DFT results

Calculations on Nb2Mo2SeS5 (Pm, #6) with PBE yield a V/N of 17.7 A^3/atom. With SevenNet-0 (machine-learned potential), we obtain for Pt3CoSi4 (P21/m, #11) a G_H of 34.96 GPa, a Hill Young's modulus E_H of 98.08 GPa, an ω_max(Γ) of the simulation cell of 361.4 cm^-1, a VRH Poisson's ratio of 0.403, a polycrystalline longitudinal sound velocity of 4.461 km s⁻¹ and a S-wave velocity of the polycrystalline material of 1.800 km s⁻¹.